Calculated properties

ordered PbS0.2Se0.8 (No. 71) by GGA-PBE -> E_f -0.56 eV atom⁻¹
Mg2ZnO3 (I4/mmm), N substituting for O (next to 2 Mg and 4 Zn), under +0.75% of biaxial strain in the (001) plane, 16.7% N by GGA-PBE (remark: doubtful) -> total spin moment per cell 0.001 μ_B, largest on-site spin moment 0.000 μ_B